GaCl3 (gallium chloride) [P-1, No. 2], P = 1.5 GPa by DFT-LDA -> theoretical lowest direct bandgap 3.511 eV
Cs2CaCd2Se4 (cesium calcium cadmium selenide) [C2/m, No. 12] by GW (G₀W₀@r²SCAN) -> theoretical lowest direct bandgap 2.984 eV
CsBrF2 [R-3m, No. 166], (0001)-plane biaxial strain: +0.75% by r2SCAN meta-GGA -> strain energy per atom 0.240 meV atom⁻¹, mean biaxial stress (tension positive) 0.214 GPa
Ti3Ta2NbW3Al3 [Imm2] by LAK (remark: doubtful: it includes the strain energy of another functional's geometry) -> ΔE_mix vs. F-43m TiNbWAl and F-43m TiTaWAl -0.215 meV atom⁻¹
CdHg3Te4 (cadmium mercury telluride) [R3m, No. 160] by HSE06 hybrid DFT -> theoretical lowest direct bandgap 0.203 eV
3R-TaS2, (0001)-plane biaxial strain: +1% by HSE06+D3(BJ) -> lowest zone-center optical phonon frequency (negative if imaginary) 244.1 1/cm
C5Sb4 [R3c, No. 161] by r²SCAN50 -> theoretical band gap 1.4 eV
TaRh2B4 (tantalum rhodium boride) [Immm, No. 71] by r²SCAN+D3(BJ)+SOC -> volume 9 Å³/atom
KNaS [P63/mmc] by DFT-LDA (remark: doubtful: it relaxed to a cell whose proportions differ from the given one's by over 8%) -> volume 23 Å³/atom
Cs2Na2HgAs2 (cesium sodium mercury arsenide) [R-3m, No. 166] by DFT-LDA -> volume 34 Å³/atom
GaAl7N4As4 [R3m, No. 160], with the lattice vectors of GaAl7N4P4 by HSE06 hybrid DFT -> electronic DOS in a window of about ±0.4 eV centered on the Fermi energy 0.070 states/eV per atom
VPd2Al intermetallic [Fm-3m, No. 225] by LDA (VWN) (remark: not the ground state) -> electronic DOS in a window of about ±0.2 eV centered on the Fermi energy 1.308 states/eV per atom, mean Fermi velocity ⟨v_F⟩ 2.116 10⁵ m/s, DOS spin polarization near E_F 44.73 %, largest local spin magnetic moment μ_spin 1.262 Bohr magnetons
AlN [P63/mmc] by MEAM (force field) -> relative energy vs. the wurtzite polymorph 222.7 meV atom⁻¹
GeSi4 [I-4m2, No. 119], P = 1 GPa by r2SCAN meta-GGA -> volume 20 Å³/atom
Ti4N3 (titanium nitride) [R-3m, No. 166] by HSE06 hybrid DFT -> E_form -1.7 eV/atom
In2PbBr2I2 [C2/m, No. 12], (100)-plane biaxial strain: +1.6% by r2SCAN meta-GGA -> volume 40 Å³/atom
Ag4AuSn intermetallic [C2, No. 5], uniaxial strain ε = -3.6% along [001] by WC -> electronic DOS in a window of about ±0.2 eV centered on the Fermi energy 0.281 states/eV per atom
Zr4Te3Se [C2] by r2SCAN meta-GGA -> lowest zone-center optical phonon frequency (negative if imaginary) 93.67 1/cm
RbC2N2Br [C2/m, No. 12], (001) biaxial strain, ε_∥ = -2.25%, ε_⊥ = 0 by GW (G₀W₀@HSE06) -> theoretical band gap 8.6 eV
CdHgSe2 [I-42d] by DFT-LDA -> volume 27 Å³/atom
TiGe2O6 [P-31m, No. 162] by SevenNet-0 (machine-learned potential) -> elastic stiffness c44 125.2 GPa, ν_H 0.268, longitudinal sound velocity v_l (polycrystalline) 8.031 km/s, transverse acoustic velocity v_T in polycrystalline form 4.519 km/s, Debye temperature from elastic constants 696.7 K
Au3Ge [Pm-3m] by HSE06 hybrid DFT -> electronic DOS in a window of about ±0.2 eV centered on the Fermi energy 0.273 states/eV per atom
AlBN2 [Cm, No. 8], (010)-plane biaxial strain: +0.5% by DFT-LDA -> strain energy per atom 0.630 meV atom⁻¹, mean biaxial stress (tension positive) 2.364 GPa
YCuSnS3 (yttrium copper tin sulfide) [P21/m, No. 11] by r2SCAN meta-GGA -> static relative permittivity 21
InGaAl3Sb5 (indium gallium aluminum antimonide) [R3m, No. 160] by GGA-PBEsol -> E_form -0.1 eV/atom
HfNbC (hafnium niobium carbide) [Pmn21, No. 31] by PET-OMat-S (machine-learned potential) (remark: without LO-TO splitting) -> highest phonon wavenumber at q = 0 (without LO–TO splitting) 641 1/cm
CaV2Ga4 intermetallic [I4/mmm, No. 139] by AM05 -> volume 16 Å³/atom
ZrIrBi intermetallic [F-43m, No. 216] by DFT-LDA -> volume 21 Å³/atom
Pd7In intermetallic [I4/mmm, No. 139], uniaxially strained by +3% along [100], zero transverse strain by PET-MAD-S 1.6 (machine-learned potential) (remark: without LO-TO splitting) -> highest phonon wavenumber at q = 0 (without LO–TO splitting) 197 1/cm
YAgTe2 (yttrium silver telluride) [Pmm2, No. 25] by r2SCAN meta-GGA -> density ρ 6.447 g cm⁻³, ⟨d_NN⟩ 2.911 Å, lattice constant a 4.496 Å, lattice parameter b 5.790 Å, c-axis length 4.472 Å, mean first-shell distance at the Te site 3.045 Å; vs measured: YAgTe2 (trigonal, CuScS2 type, P3m1): density 6.6 g/cm³ (X-ray)
Cs2CaMgF6 [Fm-3m] by r²SCAN+D3(BJ) -> E_form -3.7 eV/atom
Sc2InGaN4 (scandium indium gallium nitride) [P3m1, No. 156], uniaxial strain ε = +1.6% along [0001] by GGA-PBEsol -> strain energy per atom 0.926 meV atom⁻¹, axial stress under uniaxial loading (tensile positive) 1.571 GPa